First-principles data

transition-state theory on r2SCAN+rVV10 gives the reaction Si-O + NH3 → Si-NH2 + H-O of one molecule with one Si-O bond in amorphous MgSiO3 (at one 1.61 Å bond picked as typical, with the attacked Si bonded to 4 O, and the leaving O to 1 Si and 3 Mg at angles of 82°, 99° and 113° to the bond) (remark: not checked against measurements; a learned potential made the glass; other bonds change too; includes the molecule's move from another atom, where it may react more easily; the attacked bond doesn't fully break; no tunnelling or back reaction) a decadic logarithm of the kinetic prefactor in s⁻¹ with the zero-point vibrational term at 25 °C of 15.3, a decadic logarithm of the kinetic prefactor in s⁻¹ with the zero-point vibrational term at 400 °C of 14.0 and a decadic logarithm of the kinetic prefactor in s⁻¹ with the zero-point vibrational term at 900 °C of 13.6.